Simulation summary

Calculations on the neutral Sn_Zn defect (site 2 of 3) in SnZn₃CdO₆ (R3m) (33-atom cell, from the pure elements) with r²SCAN yield an energy of formation of -0.1 eV.
Calculations on the neutral V_Si defect (next to 1 Ge, 1 Si and 2 Sn) in Si₂GeSn (Imm2) (32-atom cell, from the pure elements) with r²SCAN (remark: doubtful: it includes the strain energy of another functional's geometry) yield an energy of formation of 1.7 eV.
Calculations on the neutral V_O defect in In₂La₄O (I4/mmm) (35-atom cell, from the pure elements) with MACE-MPA-0 (machine-learned potential) yield an energy of formation of 6.3 eV.
Calculations on the neutral Ge_Sn defect (site 1 of 2) in Sn₃GeO₈ (Immm) (24-atom cell, from the pure elements) with HSE06 (remark: doubtful: it includes the strain energy of another functional's geometry) yield an energy of formation of 0.6 eV.
With SevenNet-l3i5 (machine-learned potential), we obtain for the neutral Pd_Mg defect in ZnPd₄Ti₂Mg (R3̄m) (32-atom cell, from the pure elements) an energy of formation of 0.3 eV.
Calculations on the neutral Oᵢ defect in WNbTiN₃ (P6̄) (36-atom cell, from the pure elements) with BEEF-vdW (remark: doubtful: it includes the strain energy of another functional's geometry) yield an energy of formation of 4.6 eV.
Calculations on the neutral Seᵢ defect in AgYSeTe (Cmm2) (32-atom cell, from the pure elements) with r²SCAN yield an energy of formation of 0.5 eV.
With r²SCAN, we obtain for a neutral O vacancy (site 4 of 6) in LaTa3O9 (Pnma) (52-atom cell, from the pure elements) an energy of formation of 5.6 eV.
Calculations on the neutral V_S defect (2-fold site) in Bi₂MnGeS₆ (R3) (30-atom cell, from the pure elements) with rMS-RPBEl (remark: not the ground state; doubtful: it includes the strain energy of another functional's geometry) yield an energy of formation of 0.1 eV.
Calculations on the neutral V_O defect (site 2 of 3) in BiCaO₃ (C2/c) (40-atom cell, from the pure elements) with PBEsol yield an energy of formation of 1.7 eV.
Calculations on the neutral v_O defect in RbH₄VO₂F₄ (C2/c) (24-atom cell, from the pure elements) with r2SCAN+D3(BJ) yield an energy of formation of 4.0 eV.
With MACE-MPA-0 (machine-learned potential), we obtain for the neutral V_Sn defect in SnSc₂Mg (P4/mmm) (32-atom cell, from the pure elements) an energy of formation of 3.2 eV.